* lead tin bromide PbSnBr₄ (space group R3̄m): LDA (VWN) (remark: doubtful) hole mass (harmonic mean over directions) 2.729 m_e
* ordered Ga₀.₇₅Al₀.₂₅P₀.₂₅As₀.₇₅ (space group Amm2): PBE hole mass (harmonic mean over directions) 0.125 m_e
* ordered Mg₀.₅Cd₀.₅Cu₂SiSe₄ (space group Pm), biaxially strained by +2% in the (001) plane, cell otherwise fixed: PBE (remark: doubtful) hole mass (harmonic mean over directions) 0.313 m_e
* SnPtS2Se2, sheet, +2.4% biaxial strain in its plane: GLLB-SC hole mass (harmonic mean over directions) 0.537 m_e
* ordered MoS₁.₅Se₀.₅ (space group P2₁/m), uniaxially strained by +0.5% along [010]: GFN1-xTB (tight binding) (remark: doubtful: it relaxed to a cell whose proportions differ from the given one's by over 8%) hole mass (harmonic mean over directions) 1.082 m_e, energy relative to the unstrained cell 0.181 meV/atom, uniaxial stress, positive in tension 0.629 GPa
* magnesium cadmium zinc selenide Mg₃CdZn₂Se₆ (space group P3m1), with the lattice vectors of Mg₃CdZn₂S₆: r2SCAN hole mass (harmonic mean over directions) 0.509 m_e
* Sn3GeSSe7, sheet, +1% biaxial strain in its plane: PBE+D3(BJ) hole mass (harmonic mean over directions) 0.343 m_e
* magnesium zinc oxide MgZn₆O₇ (space group Imm2), +3% (001) biaxial strain: PBE+D3(BJ) hole mass (harmonic mean over directions) 0.515 m_e, energy relative to the unstrained cell 4.208 meV/atom, mean in-plane stress, positive in tension 1.512 GPa